DFT results

formula & symmetry & case & theory & remark & result \\
\hline
elementary step CH$_3$CH$_2$CH* + * → CH$_3$CH$_2$C* + H* on Ni(111) & - & - & optB88-vdW//rev-vdW-DF2 & the same calculation in rev-vdW-DF2 missed its lab check; the saddle is mainly another motion than the bond's breaking & activation energy from the adsorbed reactant 0.18 eV \\
reaction RuO4* → RuO3* + O* on Al-terminated RuAl(100) precovered with 4.7 C2H5 per nm² & - & lateral cell area: 1.07 nm² & harmonic transition-state theory on r2SCAN+rVV10//rev-vdW-DF2 & the same calculation in rev-vdW-DF2 missed its lab check on clean surfaces' barriers; the layer rearranges into a higher form than its reference, and a lower one may exist; only an estimate, as no saddle converged; may be too fast, as any rise to the separated fragments isn't counted & lg(k$_{fwd}$/s⁻¹) at 200 °C 9.6; lg(k$_{fwd}$/s⁻¹) at 300 °C 10.1; lg(k$_{fwd}$/s⁻¹) at 400 °C 10.5; log10 γ (reaction probability per gas-phase collision with the surface, no blocking by the layer, 300 °C) 0.0 \\
cobalt at the Σ13 (320) symmetric tilt boundary about the [001] axis in fcc copper & - & substitutional solute on the Cu site, 1.45 atoms nm⁻² & PBEsol + Landauer transport & the same calculation in r2SCAN missed its lab check on pure metals' clean boundaries; the solute hardly binds there; the solute's site lies off the boundary plane; the functionals differ widely on the added resistance; what a magnetic solute adds depends strongly on the functional; may not be converged & spin-up areal resistance 0.254 fΩ m²; RA_↓ 0.720 fΩ m² \\
In$_2$O$_3$ (amorphous) & - & O atom (bonded to 4 In at 2.14 to 2.28 Å) (the lower in coupling of 2 such), non-defective cell, melt-quench realization 3 & LAK on r2SCAN geometries & such values missed their lab check; a learned potential made the glass & ¹⁷O quadrupolar coupling constant C_Q -2.96 MHz \\
substitutional defect Zr_Mo in an unsupported 2H-MoTe$_2$ sheet one monolayer thick & - & - & rev-vdW-DF2 & a lower bound, as the guest's own compounds aren't counted; not checked against measurements & formation energy of the neutral defect (Mo-rich, Zr from hcp Zr) -0.83 eV; formation energy of the neutral defect (Te-rich, Zr from hcp Zr) -1.36 eV \\
Al adatom on Al-terminated D513 Cu2Al3(0001) & - & ideal bulk termination & r2SCAN meta-GGA & not checked against measurements; another, rearranged cut of this plane is lower; this ideal face wouldn't be stable in equilibrium & Vineyard pre-exponential factor 58 THz; magnitude of the imaginary frequency at the saddle point 1.4 THz \\
amorphous InGaZnO4 of low density (5.24 g/cm³) & - & Ga atom (neighbours O at 1.83, 1.86 and 1.96 Å; H at 1.55 Å; nearest metal Ga at 3.06 Å; 1.55 Å from the defect) at an O vacancy holding one H (charge -1; as H on metal; the missing O was bonded to 2 Ga and 1 Zn; nearest metals Ga at 2.0 Å, Ga at 2.2 Å, In at 2.6 Å, Zn at 2.6 Å and Ga at 3.3 Å) & HSE06 ΔSCF on r2SCAN geometries & not checked against measurements; a learned potential made the glass; it may ionize in a larger cell; metals trap two of the electrons, and in HSE06 such forms are almost never as stable as charge +1; without the cell's charged background, about 0.2 eV higher per unit of positive charge & Ga 2p binding energy relative to the average for gallium in the defect-free film -0.41 eV \\
α-quartz SiO2 & P3221 & B on Si's site next to Mg on Si's site, charge -2, spin 1/2, about C1 symmetry, nucleus: O with 1 B at 1.45 Å and 1 Si at 1.59 Å, 2.3 Å from the atom with the most spin & r2SCAN on HSE06 geometries & in a test radical the isotropic part was over 25% off the all-electron value & a$_{iso}$(¹⁷O) -19.6 MHz; b(¹⁷O) in A∥ = a + 2b -12.6 MHz \\
bare TiN(100) & - & bis(ethylbenzene)molybdenum adsorbed on a full inhibitor layer of acetylacetone (enol) (bound by Hacac → C5H7O2* + ½ H2; 3.4 per nm²), 1.78 nm² cell, gas at 10 Pa & transition-state theory on rev-vdW-DF2//r2SCAN+rVV10 & not checked against measurements; with estimated vibrations & log10 of the equilibrium site occupancy (fraction of sites) by the intact molecule at 250 °C, neglecting reactions -9.7 \\
Ni-doped m-HfO$_2$ (P21/c), 3.12 cat% Ni, with 1.56% compensating O vacancies & - & 0 GPa, Hf$_{31}$NiO$_{63}$ quasirandom supercell, single configuration & r2SCAN meta-GGA & - & mean static k value at fixed strain 17.7; lowest principal clamped static permittivity ε^S 14.5; ε$_2$^S (static, ε$_1$^S ≤ ε$_2$^S ≤ ε$_3$^S, principal values) 19.0; largest principal static dielectric constant at fixed strain 19.6 \\
amorphous In-Ga-O with In:Ga = 3:1 & - & 11 non-hydroxyl O atoms (those within 4 Å of the defect) at interstitial H (charge -1; as a hydroxyl; nearest metals In at 2.6 Å, In at 2.8 Å, In at 2.8 Å, In at 2.9 Å and Ga at 3.0 Å) & r2SCAN meta-GGA & not checked against measurements; a learned potential made the glass; the structure isn't a minimum in HSE06; it may ionize in a larger cell; metals trap two of the electrons, and in HSE06 such forms are almost never as stable as charge +1; includes a lasting rearrangement of the glass; without the cell's charged background, about 0.2 eV higher per unit of positive charge & initial-state ⟨E$_B$(defect) − E$_B$(no defect)⟩ for the O 1s level of the same atoms -0.09 eV \\
product complex for the gas-phase ligand-exchange reaction NbCl$_5$ + AlI$_3$ → NbCl$_4$I + AlClI$_2$ & - & spin singlet & ωB97X-D3(BJ) & - & S$_{rel}$ (298 K, 1 bar, separated reactants as zero) -176.6 J/(mol K); d(Cl–Al) of the additional bond between the reactants 2.23 Å; Mayer bond order of the additional Cl–Al bond between the two reactants 0.71; sum of Hirshfeld atomic charges Σq over the fragment from reactant 1 0.12 e \\
RuHF₄* + H* → RuF₄* + H₂* step on the (0001) surface of Ru & - & - & harmonic transition-state theory on rev-vdW-DF2 & this method missed its lab check on barriers; a much lower path may exist; DFT didn't follow the whole path & log10 of the forward rate constant in site⁻¹ s⁻¹ at 200 °C and unit coverages -0.2; log10 of the forward rate constant in site⁻¹ s⁻¹ at 300 °C and unit coverages 2.2; log10 of the forward rate constant in site⁻¹ s⁻¹ at 400 °C and unit coverages 3.8; log₁₀(k_−1/s⁻¹), reverse step, per site with θ = 1 for each reacting adsorbate, T = 300 °C 4.2 \\
•C≡C3 dangling-bond defect centered on a top-layer Si site near the SiO$_2$/4H-SiC{0001} interface (model 4) & - & 0.9 Å into the 4H-SiC from interface 1, the Si face, (0001), of 4H-SiC against SiO2, total charge 0, reaction: C-H → bare C + H in a nearby bond & r2SCAN + harmonic transition-state theory & one path at one site in one model; only H's modes are counted; no tunnelling; the same calculation in HSE06 missed its lab check & forward H/D kinetic isotope effect at 125 °C 2.6; forward H/D kinetic isotope effect at 400 °C 1.9 \\
amorphous SiO2 on amorphous InGaZnO4 & - & O atom (bonded to 1 H at 0.98 Å, 1 Ga at 1.86 Å and 1 In at 2.10 Å; bonded to the added H; 1.3 Å into the amorphous InGaZnO4 from the interface) at an O vacancy with added 2 H (charge +4; 0.8 Å into the amorphous SiO2 from the interface) in a stack & PBEsol ΔSCF on HSE06 geometries & atoms' shifts narrowly missed their lab check; one small model of the interface; includes a wider rearrangement of the stack; the passivant doesn't stay bonded at the defect & ΔBE(O 1s) vs. the interior mean of defect-free amorphous InGaZnO$_4$ 2.22 eV; initial-state O 1s CLS vs. the mean line of the defect-free a-InGaZnO$_4$ interior 1.34 eV; final-state contribution to the O 1s core-level shift relative to the mean line inside defect-free amorphous InGaZnO$_4$ 0.88 eV \\
fluorine-modified silicon (100) (starting surface: clean, p(2×2) asymmetric dimers, amount added: 10.2 atoms/nm²) & - & recoil ejection of SiF2 from the surface, SiF$_2$ recoiling as a unit along the outward normal, bound to the surface by 2 Si–Si bonds, its Si initially 1.49 Å below the uppermost atom, 1.18 nm² supercell at 0 K & r2SCAN molecular dynamics & not checked against measurements & estimated residual outward kinetic energy of SiF$_2$ after escape, for a recoil energy of 5.413 eV 0.40 eV \\
clean NiSi(010) (Pnma setting, b the shortest axis) & - & F atom (bonded to W, and to Si of the surface; F-W 2.25 Å, F-surface Si 1.68 Å) of intact adsorbed WF6, adsorbate coverage of 0.89 per nm² & PBEsol ΔSCF on r2SCAN+rVV10 geometries & its lab check passed, but had no case like this; the thin slab distorts; the surface is metastable, as it has a lower form; partly dissociated, with a bond stretched by over 18%; at best metastable, as a reacted form is lower & BE(F 1s) relative to the Fermi edge with single-line experimental calibration 686.03 eV \\
Co(0001) (one adatom) & - & reaction Co* + CO(g) → Co(CO)* at the added Co atom (originally bonded to 3 Co), A = 1.31 nm² per surface cell & r2SCAN+rVV10 & not checked against measurements; a state may be metastable & ligand uptake energy (negative = exothermic) -1.47 eV \\
(0001)-cut slab of B4 (wurtzite, P63mc) AlN with 7 cationic layers and vacuum on both sides & - & no adsorbates & r2SCAN+rVV10 & not checked against measurements; it may have no barrier to the lower form; only metastable & mean bond length in cation plane 1 from the P+ surface 1.867 Å; mean bond length in cation plane 2 from the P+ surface 1.879 Å; mean bond length in cation plane 3 from the P+ surface 1.877 Å; mean bond length in cation plane 4 from the P+ surface 1.876 Å; mean bond length in cation plane 5 from the P+ surface 1.876 Å; mean bond length in cation plane 6 from the P+ surface 1.868 Å \\
baddeleyite-type hafnium dioxide & - & $\mathrm{Mg_{Hf}}$, charge -2, atom: O with 2 Hf at 1.99 to 2.07 Å and 1 Mg at 2.07 Å, 2.1 Å from the defect & HSE06 ΔSCF on r2SCAN geometries & such values missed their lab check & O 1s XPS chemical shift vs. the equivalent site in the defect-free crystal -1.01 eV; ΔE$_B$(O 1s) relative to the perfect-crystal O site average -1.27 eV \\
splitting of adsorbed SiF$_3$I into adsorbed SiF$_3$ and one iodine adatom on the silicon-terminated (10$\bar{1}$1) plane of hexagonal MoSi$_2$ & - & - & harmonic transition-state theory on RPBE//rev-vdW-DF2 & the surface itself rearranges & log₁₀(k_−1/s⁻¹), reverse step, per site with θ = 1 for each reacting adsorbate, T = 300 °C 1.8 \\
RuCp2 adsorbed on W(110), with half a layer of O in threefold hollows (2×1) & - & adsorbed without dissociation, 0.88/nm² & r2SCAN+rVV10 & not checked against measurements & ΔE$_{ads}$ (negative means binding) -0.76 eV \\
monoclinic HfO2(001) on amorphous SiO2 & - & O atom (bonded to 3 Hf at 2.02 to 2.18 Å; 2.5 Å from the defect's centre; 3.2 Å into the monoclinic HfO2 from the interface) at an O vacancy (charge 0; 1.8 Å into the monoclinic HfO2 from the interface) in a stack & r2SCAN ΔSCF on HSE06 geometries & atoms' shifts narrowly missed their lab check; one small model of the interface & O 1s core-level shift relative to the mean binding energy inside the defect-free monoclinic HfO$_2$ -0.10 eV \\
gas-phase electron–TaCl$_2$Br$_3$ collision process yielding the TaCl$_2$Br$_2$⁺ fragment ion, a neutral Br atom and 2 free electrons & - & - & r2SCAN-D4//ωB97X-D3(BJ) & not checked against measurements & thermodynamic threshold (T = 0 K) 9.94 eV \\